First-principles data

Q: What does HISS give for Al on C's site in 4H-SiC (P63mc) (on the hexagonal site of C, net spin 1 μB at charge 0 and 0 μB at charge -1, in a metastable form at charge -1) (remark: the same atoms are lower as another defect)?
A: The mass-weighted displacement ΔQ between the charge states (0/-1) is 0.80 amu^½ Å and the largest displacement of an atom between the charge states (0/-1) is 0.06 Å.